Calculated properties

monoclinic Hf3Fe2Si4 (010) (#12), 3.9 Å thick / r²SCAN / mean NN distance: 2.453 Å / film thickness (nucleus to nucleus): 2.345 Å / shortest interatomic distance d_min: 2.338 Å
monoclinic VAg2LiS3Se (#8) / HSEsol (remark: doubtful: it includes the strain energy of another functional's geometry) / mixing enthalpy with respect to R3m Ag3VS3Se and R3m Li3VS3Se: -12.89 meV atom⁻¹
TaCu5 (P4/mmm), (110) surface, 7.7 Å film / PET-OMat-S (machine-learned potential) / surface energy σ: 1.7 J/m²
hexagonal CuYP (#187) / r²SCAN / a: 3.917 Å / cell length c: 3.961 Å / ρ_calc: 5.787 g/cm³ / mean NN distance: 2.510 Å / shortest interatomic distance d_min: 2.262 Å
CsKMgPb (Ama2), Ba substituting for K, 1 in 8 / r2SCAN+SOC (remark: doubtful: it includes the strain energy of another functional's geometry) / ΔE_sub: -0.3 eV
hexagonal Rh3BaGe2 (#191), Y_Ba, site fraction 1/6 / GGA-PBEsol / ΔE_sub: -0.6 eV
MoW9Ta2, (10-10) film, roughly 8 Å in thickness, a {211} face of the cubic parent, outermost tungsten substituted with rhenium / r²SCAN / work function: 4.4 eV
tetragonal Ni2Pt3Co2Fe (#99), Au_Co (next to 4 Co and 8 Pt), x_Au = 25% / r²SCAN / a: 2.786 Å / cell length c: 13.61 Å / average distance from the dopant site to its 12 nearest neighbors: 2.786 Å / per-atom volume change ΔV/V0: 3.360 %
Cd8S3Se3Te2 (Pm), neutral H interstitial, 32-atom cell, from the pure elements / HSE (remark: doubtful: it includes the strain energy of another functional's geometry) / E_f: 1.9 eV
triclinic Ga8N3P3Sb2 (#1), Si_N (site 3 of 3), site fraction 1/6 / HSE / DOS near EF (about ±0.4 eV): 0.071 states/eV per atom
orthorhombic Al2Ga3InP6 (#21), Pb_Al, site fraction 1/4 / r²SCAN / a: 5.625 Å / length of lattice vector b: 16.74 Å / cell length c: 5.594 Å / average distance from the dopant site to its 4 nearest neighbors: 2.673 Å / per-atom volume change ΔV/V0: 3.531 %
Mg2ScTaO6 (R3), neutral Sc vacancy, 40-atom cell / DD-r2SCANH (remark: doubtful) / calculated maximum bandgap in the neighbourhood of the Fermi energy: 3.796 eV